formula, case, theory, remark, minimum Sn–N bond length [Å], maximum bond distance r_max(Sn–N) [Å], interatomic distance of the Sn-N bond (adsorbate to substrate) [Å], vertical distance above the highest heavy atom of the adsorbate-free surface [Å]
β-Si₃N₄(0001) termination carrying 6.0 NH₂ + 6.0 NH per nm², "Sn atom (in C6H18N3Sn; bonded to 3 N, and to N of the surface) of the adsorbed product of the step N-H* + Sn(NMe2)4 → N-Sn(NMe2)3* + HNMe2, surface concentration Γ = 0.67 nm⁻²", r2SCAN+rVV10, the product may have lower forms, 2.04, 2.07, 2.01, 1.9